Formula & Space group & Theory & Remark & Result \\
\hline
Au5SnSi & P4/mmm & r2SCAN & metallic, and in good metals electrons carry most of the heat & bulk over shear modulus 7.42; longitudinal sound speed 3.10 km/s; transverse sound speed 1.05 km/s; mean sound speed 1.19 km/s; Debye temperature 134 K; minimum lattice thermal conductivity 0.41 W/(m K) \\
CaY3Pt4 & I4/mmm & r2SCAN & - & field gradient Vzz (Ca) 0.08 ×10²¹ V/m²; field gradient's asymmetry (Ca) 0.00; quadrupole coupling size (Ca) 0.077 MHz; highest NQR line (Ca) 0.016 MHz \\